Simulation summary

NbTaAsP(1 0 0) surface (#44), 6.7 Å thick film / DFT-PBE (remark: doubtful: it includes the strain energy of another functional's geometry) / surface energy: 2.32 J/m²
β-silicon nitride (#176), C substituting for N (site 1 of 2), 1/16 substitution / SCAN (remark: doubtful: it includes the strain energy of another functional's geometry) / substitution energy: 3.59 eV
BiSbO2Br2, freestanding sheet / DFT (r2SCAN) / electron affinity: 4.86 eV
sodium tellurite(1 0 0) surface (#28), 21.2 Å thick film / PBE+D4 (remark: doubtful: it includes the strain energy of another functional's geometry) / surface energy: 0.42 J/m²
Sn2TiZrS8, freestanding sheet / r²SCAN+rVV10 / electron affinity: 6.33 eV
PbSi7 (#160) / DFT (LDA) (remark: doubtful: it includes the strain energy of another functional's geometry) / heat of formation: 0.20 eV atom⁻¹
Al6GaInAs8 (#1) / PBE+D3(BJ) (remark: doubtful: it includes the strain energy of another functional's geometry) / heat of formation: -0.36 eV atom⁻¹
RuAg (#187) / DFT-PBEsol / a-axis lattice constant: 2.701 Å / unit-cell edge length c: 4.724 Å / ρ_calc: 11.62 g cm⁻³ / avg. NN distance rNN: 2.701 Å / minimum distance between any two atoms: 2.701 Å
ThCoSi3 (I4mm), (100) surface, 6.2 Å film / DFT-PBEsol / computed Eg: 0.00 eV
epsilon-zirconium dihydride (#139), neutral interstitial B atom, supercell size: 24 atoms, chemical potential limit: H-rich / TPSS (remark: doubtful: it includes the strain energy of another functional's geometry) / formation enthalpy: 1.77 eV
AlGa2Ta(1 0 0) surface (#119), 3.8 Å thick film / DFT-PBEsol / avg. NN distance rNN: 2.648 Å / slab thickness d between the centres of the outermost atoms: 2.434 Å / minimum distance between any two atoms: 2.635 Å
In2AlAs3 (I-4m2), Te substituting for As (next to 2 Al and 2 In), 16.7% Te / DFT (r2SCAN) / unit-cell edge length c: 18.29 Å / ⟨dNN⟩ (dopant site, 4-fold coordination): 2.853 Å / change in cell volume per atom: 6.562 %
ScLuSiGeO7 (#1) / DFT-PBE / electron band mass: 0.51 m_e
MnVSi4 (#12) / DFT-PBEsol / minimum distance between any two atoms: 2.463 Å
ZnCa4O5(1 1 0) surface (#87), 10.6 Å thick film / rigid-ion Morse (force field) / surface energy: 1.25 J/m²
tetragonal hafnium oxide(1 0 0) surface, 5.4 Å thick film / DFT-PBE / ionization potential: 4.81 eV
Sn2In3 (#12) / PET-OMAD-S (machine-learned potential) (remark: doubtful: it relaxed to a cell whose proportions differ from the given one's by over 8%) / cell volume per atom: 26.0 Å³ per atom
Lu2PBi(11-20) surface (#166), 8.0 Å thick film / DFT-PBEsol / avg. NN distance rNN: 2.750 Å / slab thickness d between the centres of the outermost atoms: 6.792 Å / minimum distance between any two atoms: 2.647 Å
Mo3TiCN (#44) / PET-OMAD-S (machine-learned potential) / incompressibility: 238 GPa
tin monoxide (#31), freestanding sheet, 1 ML / rev-vdW-DF2 / orientationally averaged effective hole mass (harmonic average): 0.992 m_e
HgZnCd2Te4 (#8) / DFT-PBEsol / incompressibility: 43 GPa
SnPdZr (#216) / r²SCANh / computed Eg: 0.95 eV
SnZr2GeO8 (#121) / DFT (r2SCAN) (remark: doubtful: the cell and its end members may not have kept one structure) / E_mix (ref. Zr3GeO8 and Sn3GeO8, both I-42m): 23.50 meV/atom
AlIn3Se4, Sn substituting for In (site 2 of 3) in a sheet, 1 in 9 / DFT-PBEsol / ionization potential: 4.63 eV